First-principles data

| Crystal | Symmetry | System | Method | Lowest optical phonon frequency at Γ (imaginary shown as negative) [1/cm] |
|---|---|---|---|---|
| InGa$_{2}$NAs$_{2}$ | Imm2, #44 | +3.38% shear strain between [100] and [001] | r2SCAN | 63.24 |
| HgCd$_{4}$STe$_{4}$ | R3m, #160 | +0.8% biaxial strain in the (0001) plane | r2SCAN | 17.81 |
| Nb4InGa | C2/m | - | MACE-MPA-0 (machine-learned potential) | 88.49 |
| V$_{4}$Cr | I4/m, #87 | - | SevenNet-l3i5 (machine-learned potential) | 122.6 |